SrAgZn2Si2 (P-3m1, no. 164); DFT-HSE06 (remark: without LO-TO splitting); highest-frequency Γ mode without LO–TO splitting: 269 cm⁻¹